Simulation summary

Rh2Zn2Si [P4/mbm] / r²SCAN / field gradient Vzz (Si): 8.60 ×10²¹ V/m² / field gradient's asymmetry (Si): 0.00